Simulation summary

yttrium aluminum gallium nitride (YAl4GaN6) (space group C2) was studied in MACE-MPA-0 (machine-learned potential), where its G_Hill equals 87.04 GPa, its polycrystalline Young's modulus (Hill) equals 229.2 GPa and its maximum phonon frequency at Γ (simulation cell) equals 728.5 cm^-1.
Within PET-MAD-S 1.6 (machine-learned potential), Hg2Cd4SeSTe4 (space group C2) is found to have a G_Hill of 12.97 GPa, a polycrystalline Young's modulus (Hill) of 35.26 GPa, a maximum phonon frequency at Γ (simulation cell) of 235.4 cm^-1, a formation energy referenced to the Imm2 phases of Cd2HgSTe2 and Cd2HgSeTe2 of -0.119 meV atom⁻¹, a Poisson's ratio (Voigt–Reuss–Hill average) of 0.359 and a polycrystalline longitudinal elastic wave velocity v_l of 3.071 km/s.
Within PET-MAD-S 1.6 (machine-learned potential), Al4B2P5N (space group P1) is found to have a G_Hill of 75.35 GPa, a polycrystalline Young's modulus (Hill) of 184.0 GPa, a maximum phonon frequency at Γ (simulation cell) of 721.5 cm^-1, a formation energy referenced to the P31m phases of Al6P5N and B6P5N of 108.0 meV atom⁻¹, a Poisson's ratio (Voigt–Reuss–Hill average) of 0.221 and a Vickers hardness (empirical model) of 11.38 GPa.
ordered ScGa0.5Al0.5S3 (space group R3) was studied in MACE-MPA-0 (machine-learned potential), where its G_Hill equals 31.83 GPa, its polycrystalline Young's modulus (Hill) equals 84.74 GPa, its elastic stiffness constant C11 equals 128.2 GPa, its elastic stiffness constant C12 equals 68.73 GPa, its elastic stiffness constant C13 equals 55.20 GPa and its elastic stiffness constant C33 equals 137.2 GPa.
ordered NaTa0.5Nb0.5O3 (space group P4/mmm) was studied in DFT-PBEsol, where its G_Hill equals 112.3 GPa, its polycrystalline Young's modulus (Hill) equals 283.8 GPa, its elastic stiffness constant C11 equals 341.7 GPa, its elastic stiffness constant C12 equals 186.2 GPa, its elastic stiffness constant C13 equals 73.34 GPa and its elastic stiffness constant C33 equals 455.8 GPa.
ordered In0.5Ga0.5P0.5As0.5 (space group Pmm2) was studied in DFT-PBEsol, where its G_Hill equals 36.40 GPa, its polycrystalline Young's modulus (Hill) equals 92.63 GPa, its Poisson's ratio (Voigt–Reuss–Hill average) equals 0.272, its polycrystalline longitudinal elastic wave velocity v_l equals 4.808 km/s, its aggregate shear-wave velocity V_S equals 2.689 km/s and its Debye temperature derived from elastic moduli equals 309.2 K.
ScCoSn intermetallic (space group Fmmm) was studied in PET-OMat-S (machine-learned potential), where its G_Hill equals 29.48 GPa and its polycrystalline Young's modulus (Hill) equals 80.11 GPa.
Within SevenNet-l3i5 (machine-learned potential), hafnium vanadium oxide (HfVO4) (space group P21/m) is found to have a G_Hill of 24.32 GPa, a polycrystalline Young's modulus (Hill) of 67.78 GPa and a maximum phonon frequency at Γ (simulation cell) of 854.9 cm^-1.
ordered BiSbSe1.5Te1.25S0.25 (space group Pm) was studied in PET-MAD-S 1.6+D3(BJ) (machine-learned potential), where its G_Hill equals 18.64 GPa, its polycrystalline Young's modulus (Hill) equals 46.88 GPa, its maximum phonon frequency at Γ (simulation cell) equals 221.5 cm^-1, its formation energy referenced to the R3m phases of Bi2Sb2Se3Te3 and Bi2Sb2Se3S3 equals -4.671 meV atom⁻¹ and its Poisson's ratio (Voigt–Reuss–Hill average) equals 0.258.
Ag3Cu3Sn2 intermetallic (space group Pm) was studied in SevenNet-0 (machine-learned potential), where its G_Hill equals 12.49 GPa, its polycrystalline Young's modulus (Hill) equals 35.72 GPa and its Poisson's ratio (Voigt–Reuss–Hill average) equals 0.430.
Al2Ga2GeO8 (space group C2/m) was studied in MACE-MPA-0+D3(BJ) (machine-learned potential), where its G_Hill equals 87.10 GPa, its polycrystalline Young's modulus (Hill) equals 220.0 GPa, its Poisson's ratio (Voigt–Reuss–Hill average) equals 0.263, its polycrystalline longitudinal elastic wave velocity v_l equals 7.477 km/s, its aggregate shear-wave velocity V_S equals 4.242 km/s and its Debye temperature derived from elastic moduli equals 643.3 K.
Within PET-MAD-S 1.6 (machine-learned potential), aluminum fluoride (AlF3) (space group R-3m) is found to have a G_Hill of 76.85 GPa, a polycrystalline Young's modulus (Hill) of 192.4 GPa, an elastic stiffness constant C11 of 313.9 GPa, an elastic stiffness constant C12 of 36.88 GPa, an elastic stiffness constant C44 of 50.67 GPa and a Poisson's ratio (Voigt–Reuss–Hill average) of 0.252.